Calculated properties

With HSE, we obtain for an interstitial Cu atom in c-elemental silicon (lowest-energy structure taken separately for each charge) a triply degenerate eigenvalue of the elastic dipole tensor (q = +1, EF = Ev, > 0 for dilatation of the crystal) of 3.8 eV.
With optB88-vdW on rev-vdW-DF2 geometries, we obtain for an ordered monolayer of the phosphonic acid C6H7O3P (R-PO(OH)2 → RPO3* + H2, R = phenyl) on (100) face of bare copper (grafting density 4.51 molecules/nm², 2 per simulation cell) (remark: not checked against measurements) a ΔE_rxn per molecule (vs uncoated surface + gas, negative if favourable) of -1.62 eV.
With transition-state theory with Eckart tunneling on ωB97M-V//ωB97X-D3(BJ) (ωB97X-V for some structures), we obtain for MoOCl₄ + SiH₂Cl₂ → MoO(SiHCl₂)Cl₃ + HCl (silylation, gas phase) (remark: not checked against measurements) a decadic logarithm of the fraction of reactive collisions in the infinite-pressure limit at 100 °C of -23.4, a decadic logarithm of the fraction of reactive collisions in the infinite-pressure limit at 200 °C of -19.6, a decadic logarithm of the fraction of reactive collisions in the infinite-pressure limit at 300 °C of -17.0 and a decadic logarithm of the fraction of reactive collisions in the infinite-pressure limit at 400 °C of -15.2.
Calculations on a Zn atom (with a share of the trapped electrons; neighbours O at 2.08, 2.09 and 2.12 Å; nearest metal Ga at 2.38 Å; 4.52 Å from the defect) at interstitial H (charge -1; as a hydroxyl; nearest metals Zn at 2.5 Å, Ga at 2.7 Å, Ga at 2.8 Å, Zn at 2.8 Å and In at 2.9 Å) in amorphous InGaZnO4 (cooled at 3 K/ps) with LAK ΔSCF on r²SCAN geometries (remark: not checked against measurements; a learned potential made the glass; metals trap two of the electrons, and in HSE06 such forms are almost never as stable as charge +1; without the cell's charged background, about 0.2 eV higher per unit of positive charge) yield an EB(Zn 2p) − ⟨EB(Zn 2p, defect-free film)⟩ of 0.06 eV.
Calculations on an O atom (bonded to 3 In and 1 Zn at 1.98 to 2.40 Å) in amorphous In-Zn-O with In:Zn = 1:3 (pristine, quenched model 1) with r²SCAN with semicore states (remark: such values missed their lab check; a learned potential made the glass) yield a NQCC C_Q for ¹⁷O of -0.96 MHz.
Calculations on yttrium- and titanium-doped Pca2_1 Hf₀.₅Zr₀.₅O₂ with the two dopants on 6.25% and 3.12% of the cation sites respectively and 1.56% of the O sites vacant for charge compensation (zero stress, single Zr₁₅Hf₁₄Y₂TiO₆₃ SQS, lowest-energy unconstrained switching path found, 32 f.u. reversed) with r²SCAN+rVV10 yield a volume per cation at the transition state of 33.78 Å3 and a calculated band gap (at the transition state) of 3.31 eV.
Calculations on an interstitial Si atom in tungstenite (tungsten(IV) sulfide) (space group P6₃/mmc) (under the most favourable growth conditions for the dopant, Δμ_Si = -0.17 eV relative to the elemental phase) with r²SCAN+rVV10 with HSE06 band edges (remark: a lower state may be missing; not checked against measurements) yield a ΔEf(q = +2) with the Fermi energy at the VBM of 2.64 eV, a ΔEf(q = +1) with the Fermi energy at the VBM of 3.48 eV, a ΔEf(q = -1) with the Fermi energy at the VBM of 5.79 eV and a ΔEf(q = -2) with the Fermi energy at the VBM of 6.63 eV.
With HSE06 + transition-state theory with a kT/h prefactor, we obtain for a Ga DB backed by three N atoms near the interface of SiO₂ with the polar faces of GaN (0.7 Å into the GaN from interface 1, the Ga face, (0001), of GaN against SiO2, total charge 0, reaction: among the atoms of Ga• + HCl, a step that breaks O-H and forms Ga-Cl) (remark: one path at one site in one model; a more direct path may be much lower; an end point may not be fully relaxed; not checked against measurements) a log10 kf (kf in s⁻¹, ZPE-corrected) at 125 °C of 2.7 and a log10 kf (kf in s⁻¹, ZPE-corrected) at 400 °C of 7.1.